First-principles data

1. Al(111)/As<sub>2</sub>Se<sub>3</sub>(010) stack: r2SCAN+rVV10 (remark: this method failed a lab check: work of separation) work of separation 0.477 J/m²
2. Fm-3m PrN(100) on R-3c Al2O3(11-23): r2SCAN+rVV10 work of separation 2.17 J/m², shortest distance across 1.83 Å, interface dipole -0.788 eV
3. CdTe(110)/AgGaSe<sub>2</sub>(101) stack: r2SCAN+rVV10 work of separation 0.515 J/m², shortest distance across 2.78 Å, interface dipole -0.0388 eV
4. ZnO(0001)A/BP(111)B stack: r2SCAN+rVV10 work of separation 3.81 J/m², shortest distance across 1.51 Å, interface dipole -2.03 eV
5. YZn(110)/Cu(110) stack, fit 4: r2SCAN+rVV10 work of separation 2.88 J/m², shortest distance across 2.39 Å, contact potential -0.823 eV
6. Fm-3m Pt(111) on Pm-3m NdCd(111): r2SCAN+rVV10 work of separation 4.01 J/m², shortest distance across 2.74 Å, contact potential 3.23 eV
7. Pm-3m BaSnO3(110) on I4/mmm La2O2Te(103): r2SCAN+rVV10 work of separation 1.53 J/m², shortest distance across 2.11 Å, interface dipole 0.680 eV
8. Pm-3m BaZrO3(110) on Fm-3m Rb2PtCl6(110): r2SCAN+rVV10 work of separation 0.283 J/m², shortest distance across 2.91 Å, interface dipole 0.158 eV
9. bilayer BiOBr: r2SCAN+rVV10 work of separation 0.308 J/m², shear stiffness 25.3 GPa/nm, gap between the layers' outermost nuclei 2.60 Å
10. PaN(100)/InTe(100) stack: r2SCAN+rVV10 work of separation 1.76 J/m², shortest distance across 3.08 Å, contact potential -1.70 eV
11. CaSnF<sub>6</sub>(01-12)/ferroelectric orthorhombic HfO<sub>2</sub>(210) stack: r2SCAN+rVV10 work of separation 1.05 J/m², shortest distance across 2.11 Å, interface dipole -0.00774 eV
12. ZnSiAs<sub>2</sub>(100)/BaI<sub>2</sub>(100) stack: r2SCAN+rVV10 work of separation 0.434 J/m², shortest distance across 2.72 Å, interface dipole 0.211 eV
13. Rb<sub>2</sub>PtS<sub>2</sub>(001)/YAlO<sub>3</sub>(001) stack: r2SCAN+rVV10 work of separation 0.347 J/m², shortest distance across 2.83 Å, interface dipole -0.657 eV
14. BaHBr(101)/RuSb<sub>2</sub>(110) stack, fit 2: r2SCAN+rVV10 work of separation 0.453 J/m², shortest distance across 1.87 Å, interface dipole -0.284 eV
15. LiO(0001)/rhombohedral Al<sub>2</sub>O<sub>3</sub>(01-12) stack: r2SCAN+rVV10 work of separation 1.10 J/m², shortest distance across 1.84 Å, interface dipole -2.86 eV
16. Fm-3m CaF2(111) on Fm-3m NaF(100): r2SCAN+rVV10 work of separation 0.435 J/m², shortest distance across 2.23 Å, interface dipole 0.532 eV
17. Nb<sub>3</sub>S<sub>4</sub>(10-10)/Co<sub>2</sub>B(101) stack: r2SCAN+rVV10 work of separation 2.09 J/m², shortest distance across 2.28 Å, contact potential -0.954 eV
18. Pmc21 InGaN2(110) [wurtzite (10-10)] on I4/mmm KrF2(112): r2SCAN+rVV10 work of separation 1.57 J/m², shortest distance across 1.86 Å, interface dipole -2.48 eV
19. Al(110)/YB<sub>12</sub>(110) stack: r2SCAN+rVV10 work of separation 2.46 J/m², shortest distance across 2.09 Å, contact potential 0.654 eV
20. hexagonal NbN(10-10)/Au(100) stack: r2SCAN+rVV10 work of separation 1.75 J/m², shortest distance across 2.23 Å, contact potential 0.531 eV
21. NiGe(011)/BaMg<sub>2</sub>Sb<sub>2</sub>(0001) stack: r2SCAN+rVV10 (remark: this method failed a lab check: work of separation) work of separation 1.15 J/m²
22. MnBi(10-10)/LaPd<sub>3</sub>(110) stack: r2SCAN+rVV10 work of separation 2.19 J/m², shortest distance across 2.64 Å, contact potential 0.191 eV
23. F-43m AlSb(110) on I-42d CuGaSe2(101): r2SCAN+rVV10 work of separation 0.751 J/m², shortest distance across 2.42 Å, interface dipole -0.119 eV
24. P4/nmm SrHBr(001) on R3m InSe(0001): r2SCAN+rVV10 work of separation 0.174 J/m², shortest distance across 3.55 Å, interface dipole -0.153 eV
25. Zr<sub>3</sub>GeO<sub>8</sub>(001)/Bi<sub>2</sub>Te<sub>2</sub>S(0001) stack: r2SCAN+rVV10 work of separation 0.323 J/m², shortest distance across 3.23 Å
26. hexagonal La(0001)/GaSe(0001) [P6<sub>3</sub>/mmc] stack: r2SCAN+rVV10 (remark: this method failed a lab check: work of separation) work of separation 1.49 J/m²
27. Ni<sub>3</sub>Si(111)/YSi(010) stack: r2SCAN+rVV10 work of separation 2.83 J/m², shortest distance across 2.33 Å, contact potential 2.55 eV
28. Im-3m Cr(110) on I4/mcm Ta2Ni(101): r2SCAN+rVV10 work of separation 4.95 J/m², shortest distance across 2.51 Å, contact potential 0.545 eV
29. Ca(100)/LaMg<sub>3</sub>(100) stack: r2SCAN+rVV10 work of separation 1.18 J/m², shortest distance across 3.24 Å, contact potential -0.539 eV
30. YPtSb(110)/GeSe(100) stack: r2SCAN+rVV10 work of separation 0.958 J/m², shortest distance across 2.46 Å, interface dipole -0.366 eV
31. P6/mmm AlB2(0001) on P63/mmc Zr2InN(0001): r2SCAN+rVV10 work of separation 5.19 J/m², shortest distance across 2.30 Å, contact potential 1.42 eV
32. BaO(100)/TeO<sub>2</sub>(100) stack: r2SCAN+rVV10 work of separation 0.909 J/m², shortest distance across 1.90 Å, interface dipole -1.47 eV